DFT results

DFT (r2SCAN) run on orthorhombic LaNi2Al5 (Immm) finished: formation energy = -0.64 eV/atom
DFT (r2SCAN) run on tetragonal Li3CuCl2 (P4/nmm) (remark: only rough, in a semimetal) finished: ratio of the second-greatest to the greatest of the three principal plasma energies = 1